Simulation summary

formula & space group & system & theory & remark & result \\
\hline
ferroelectric orthorhombic HfO$_{2}$ & - & gold substituting for hafnium ($\mathrm{Au_{Hf}}$) & r²SCAN & the spin is unsure & unpaired-spin count for q = +1 0.0; unpaired-spin count for q = 0 1; unpaired-spin count for q = -1 0.0; unpaired-spin count for q = -2 1; unpaired-spin count for q = -3 0.0; Au local moment for q = 0 (PAW sphere) 0.32 μB \\
corundum-type Ga$_{2}$O$_{3}$ & - & silver substituting for gallium ($\mathrm{Ag_{Ga}}$) & r²SCAN & the spin is unsure & unpaired-spin count for q = +2 0.0; unpaired-spin count for q = +1 1; unpaired-spin count for q = 0 2; unpaired-spin count for q = -1 1; unpaired-spin count for q = -2 0.0; Ag local moment for q = +1 (PAW sphere) 0.32 μB \\
polar orthorhombic ZrO$_{2}$ & - & gold substituting for zirconium ($\mathrm{Au_{Zr}}$) & r²SCAN & the spin is unsure & unpaired-spin count for q = +1 0.0; unpaired-spin count for q = 0 1; unpaired-spin count for q = -1 0.0; unpaired-spin count for q = -2 1; unpaired-spin count for q = -3 0.0; Au local moment for q = 0 (PAW sphere) 0.32 μB \\
Al$_{2}$MgO$_{4}$ spinel & Fd$\bar{3}$m, no. 227 & nitrogen substituting for oxygen ($\mathrm{N_{O}}$) & r²SCAN & the spin is unsure & unpaired-spin count for q = +4 1; unpaired-spin count for q = +3 0.0; unpaired-spin count for q = +2 1; unpaired-spin count for q = +1 2; unpaired-spin count for q = 0 1; unpaired-spin count for q = -1 0.0 \\
yttrium aluminum nitride (YAl$_{3}$N$_{4}$) & Cm, no. 8 & hafnium substituting for aluminum ($\mathrm{Hf_{Al}}$), ordered-alloy cell, site 2a, N coordination number 4, mean interatomic distance to these N atoms 1.95 Å & r²SCAN & - & unpaired-spin count for q = +1 0.0; unpaired-spin count for q = 0 1 \\
calcium fluoride (CaF$_{2}$) & Fm$\bar{3}$m, no. 225 & nitrogen at an interstitial site ($\mathrm{N_{i}}$) & r²SCAN & the spin is unsure; a lower state may be missing & unpaired-spin count for q = +2 1; unpaired-spin count for q = +1 2; unpaired-spin count for q = 0 1; unpaired-spin count for q = -1 2; unpaired-spin count for q = -2 1; N local moment for q = +2 (PAW sphere) 0.60 μB \\
2H-WS$_{2}$ & P6$_{3}$/mmc, no. 194 & hafnium substituting for tungsten ($\mathrm{Hf_{W}}$) & r2SCAN+rVV10 & the spin is unsure & unpaired-spin count for q = 0 0.0; unpaired-spin count for q = -1 1; unpaired-spin count for q = -2 0.0; Hf local moment for q = -1 (PAW sphere) 0.07 μB \\
trigonal NbLiO$_{3}$ & - & chromium substituting for niobium ($\mathrm{Cr_{Nb}}$) & r²SCAN & - & unpaired-spin count for q = +1 0.0; unpaired-spin count for q = 0 1; unpaired-spin count for q = -1 2; unpaired-spin count for q = -2 3; Cr local moment for q = 0 (PAW sphere) 0.99 μB; Cr local moment for q = -1 (PAW sphere) 1.83 μB \\
ordered Hf$_{0.5}$Zr$_{0.5}$O$_{2}$ & P$\bar{1}$, no. 2 & tungsten substituting for zirconium ($\mathrm{W_{Zr}}$), atomically ordered alloy & r²SCAN & the spin is unsure & unpaired-spin count for q = +2 0.0; unpaired-spin count for q = +1 1; unpaired-spin count for q = 0 2; unpaired-spin count for q = -1 1; W local moment for q = +1 (PAW sphere) 0.85 μB; W local moment for q = 0 (PAW sphere) 1.65 μB \\
lead zirconium titanium oxide (Pb$_{2}$ZrTiO$_{6}$) & R3m, no. 160 & arsenic at an interstitial site ($\mathrm{As_{i}}$) & r²SCAN & the spin is unsure; a lower state may be missing; the guest may have taken a host atom's site & unpaired-spin count for q = -3 0.0 \\
3C-SiC & - & yttrium substituting for carbon ($\mathrm{Y_{C}}$) & r²SCAN & the spin is unsure & unpaired-spin count for q = +4 1; unpaired-spin count for q = +3 0.0; unpaired-spin count for q = +2 1; unpaired-spin count for q = 0 1; Y local moment for q = +4 (PAW sphere) 0.13 μB; Y local moment for q = +2 (PAW sphere) 0.30 μB \\
cristobalite-like GeSe2 & I-42d & In on Ge's site & r2SCAN+rVV10 & - & unpaired-spin count for q = 0 1; unpaired-spin count for q = -1 0.0 \\
tungsten oxide (WO$_{3}$) & P2$_{1}$/c, no. 14 & gallium substituting for tungsten ($\mathrm{Ga_{W}}$) & r²SCAN & - & unpaired-spin count for q = +2 1; unpaired-spin count for q = +1 0.0; unpaired-spin count for q = 0 1; unpaired-spin count for q = -1 0.0; unpaired-spin count for q = -3 0.0 \\
2H-MoTe$_{2}$ & P6$_{3}$/mmc, no. 194 & chlorine substituting for tellurium ($\mathrm{Cl_{Te}}$) & r2SCAN+rVV10 & - & unpaired-spin count for q = +1 0.0; unpaired-spin count for q = 0 1 \\
alpha-Al2O3 & R-3c & interstitial Fe & r²SCAN & a lower state may be missing & unpaired-spin count for q = +4 2; unpaired-spin count for q = +3 1; unpaired-spin count for q = +2 0.0; unpaired-spin count for q = +1 3; unpaired-spin count for q = 0 2; unpaired-spin count for q = -2 2 \\
alpha-quartz SiO2 & P3221 & Fe on Si's site & r²SCAN & - & unpaired-spin count for q = +1 3; unpaired-spin count for q = 0 4; unpaired-spin count for q = -1 5; unpaired-spin count for q = -2 4; Fe local moment for q = +1 (PAW sphere) 2.43 μB; Fe local moment for q = 0 (PAW sphere) 3.30 μB \\